Simulation summary

We ran derived from the filling of voids (a learned potential's choice of filling) on TiSe2 (R-3m) (element: Mg) and found that its specific capacity Q at full Mg insertion is 233 mAh/g.